| crystal | symmetry | system | theory | remark | result |
|---|---|---|---|---|---|
| Bi8Zr3Ti5O28 | P1 | (11-2) surface | DFT (r2SCAN) | - | surface energy 0.9 J/m2 |
| SrThAsN | F-43m | - | r2SCAN+rVV10 | - | theoretical band gap 0.8 eV |
| NiTi2O5 | Cmcm | (100) surface | r2SCAN+U | - | surface energy 0.9 J/m2 |
| Cs4BeBiAs | P21/m | temperature: 300 | Boltzmann equation in PET-MAD, on a structure that the potential relaxed and DFT didn't | - | mean lattice thermal conductivity at 300 K by the Boltzmann equation in a learned potential 0.32 W/(m K); lattice thermal conductivity in its best direction at 300 K by the Boltzmann equation in a learned potential 0.33 W/(m K); lattice thermal conductivity in its worst direction at 300 K by the Boltzmann equation in a learned potential 0.30 W/(m K); ratio of the best direction's lattice thermal conductivity to the worst's at 300 K by the Boltzmann equation in a learned potential 1.10; mean lattice thermal conductivity with one isotope of each element at 300 K by the Boltzmann equation in a learned potential 0.32 W/(m K); mean width of the phonons, as a share of their frequency, at 300 K by the Boltzmann equation in a learned potential 6.68 % |
| Ni4PSi3 | Pm, No. 6 | spin-orbit: if heavy | DFT (r2SCAN) | - | resistivity at 300 K of a square wire 8 nm wide in r2SCAN, with any correction for spin-orbit coupling 23.5 μΩ cm |
| KLi2Mg2NaS8Si2 | Pca2_1, No. 29 | - | hybrid DFT (HSE06) | - | theoretical band gap 4.8 eV |
| Ra6Hf5TiO18 | C2/m | - | DFT (r2SCAN) | without LO-TO splitting | highest zone-center phonon 760 cm-1 |
| In4O | P-3m1, No. 164 | - | DFT (r2SCAN) | - | density 7.09 g/cm³; cohesive energy 3.08 eV/atom; states at Fermi level 0.30 per eV per atom |
| AgGaI4 | I-4, No. 82 | - | DFT (r2SCAN) | - | shear modulus 5 GPa; Young's modulus 12 GPa |
| CoNiO2 | P2_1/m, No. 11 | - | DFT (r2SCAN) | - | density 6.47 g/cm³; energy above competing phases 102 meV/atom; cohesive energy 4.85 eV/atom |
| PoO2 | Pbca | - | HSE06+D3 | - | magnetic moment 0.0 μB/atom |
| Pb2S5 | C2, No. 5 | - | optB86b-vdW | - | density 5.40 g/cm³; energy above competing phases 36 meV/atom |